Calculated properties

the rhodium titanium telluride RhTi₂Te₄ (C2/m, no. 12) was studied in DFT-r2SCAN, where its slope of ln(magnetic moment) vs. ln(volume) equals 3.70 and its K equals 65.1 GPa. the scandium chromium antimonide Sc₆CrSb₂ (P6̄2m, no. 189) was studied in DFT-r2SCAN, where its slope of ln(magnetic moment) vs. ln(volume) equals 0.84 and its K equals 68.6 GPa. Within DFT-r2SCAN, intermetallic Ba₂Sr₆Ir (Fm3̄m, no. 225) is found to have a slope of ln(magnetic moment) vs. ln(volume) of -1.01 and a K of 11.5 GPa. Cu3OF5 (P-1) was studied in DFT-r2SCAN, where its slope of ln(magnetic moment) vs. ln(volume) equals 0.15 and its K equals 79.9 GPa. the lanthanum indium nitride La₉In₃N₂ (P3̄m1, no. 164) was studied in DFT-r2SCAN, where its slope of ln(magnetic moment) vs. ln(volume) equals 3.50 and its K equals 49.1 GPa. Within DFT-r2SCAN, the yttrium cobalt phosphide YCoP (P6₃/mmc, no. 194) is found to have a slope of ln(magnetic moment) vs. ln(volume) of 3.32 and a K of 127 GPa. Within r2SCAN+U, MgMn₂Fe₂(PO₄)₄ (Pm, no. 6) is found to have a slope of ln(magnetic moment) vs. ln(volume) of -0.19 and a K of 56.7 GPa. Within r2SCAN+U, NiTe₂O₅ (Pnma, no. 62) is found to have a slope of ln(magnetic moment) vs. ln(volume) of -0.03 and a K of 56.4 GPa. Within DFT-r2SCAN, CrPd9Al2 (P4/mmm) is found to have a slope of ln(magnetic moment) vs. ln(volume) of 0.74 and a K of 176 GPa. Within DFT-r2SCAN, Sc₄AsP₂ (Cmcm, no. 63) is found to have a slope of ln(magnetic moment) vs. ln(volume) of 0.81 and a K of 91.2 GPa. Within DFT-r2SCAN, Nb2CrFe3 (P63/mmc) is found to have a slope of ln(magnetic moment) vs. ln(volume) of 2.23 and a K of 172 GPa. intermetallic NbNi₉Cu₂ (P4/mmm, no. 123) was studied in DFT-r2SCAN, where its slope of ln(magnetic moment) vs. ln(volume) equals 1.00 and its K equals 212 GPa. the zirconium nickel phosphide ZrNi₂P₂ (P3̄m1, no. 164) was studied in DFT-r2SCAN, where its slope of ln(magnetic moment) vs. ln(volume) equals 4.62 and its K equals 169 GPa. Within DFT-r2SCAN, ordered W₀.₈Mo₀.₂Cr (P4/mmm, no. 123) is found to have a slope of ln(magnetic moment) vs. ln(volume) of 21.2 and a K of 284 GPa. intermetallic La₃Mg₂Ag (P4/mmm, no. 123) was studied in DFT-r2SCAN, where its slope of ln(magnetic moment) vs. ln(volume) equals 2.74 and its K equals 39.6 GPa. Within r2SCAN+U, MnTi(SO₄)₃ (R3c, no. 161) is found to have a slope of ln(magnetic moment) vs. ln(volume) of -0.02 and a K of 45.6 GPa. Within DFT-r2SCAN, the scandium titanium antimonide ScTiSb (I4/mmm, no. 139) is found to have a slope of ln(magnetic moment) vs. ln(volume) of 3.31 and a K of 82.8 GPa. Within DFT-r2SCAN, the calcium manganese cobalt carbide CaMnCoC₂ (I4̄m2, no. 119) is found to have a slope of ln(magnetic moment) vs. ln(volume) of 1.80 and a K of 116 GPa. Ti6WCo5 (Immm) was studied in DFT-r2SCAN, where its slope of ln(magnetic moment) vs. ln(volume) equals 2.47 and its K equals 161 GPa. the lanthanum cobalt germanide La₅Co₂Ge (I4/mcm, no. 140) was studied in DFT-r2SCAN, where its slope of ln(magnetic moment) vs. ln(volume) equals 2.70 and its K equals 46.0 GPa. Within DFT-r2SCAN, the barium palladium ruthenium oxide BaPdRuO₆ (P312, no. 149) is found to have a slope of ln(magnetic moment) vs. ln(volume) of 0.04 and a K of 87.6 GPa. Within DFT-r2SCAN, intermetallic MnRuPdAl (F4̄3m, no. 216) is found to have a slope of ln(magnetic moment) vs. ln(volume) of 0.45 and a K of 185 GPa. Within DFT-r2SCAN, LaMgNi4 (F-43m) is found to have a slope of ln(magnetic moment) vs. ln(volume) of 2.30 and a K of 117 GPa. Within DFT-r2SCAN, Ba2FeIr3O12 (R-3m) is found to have a slope of ln(magnetic moment) vs. ln(volume) of 0.93 and a K of 123 GPa.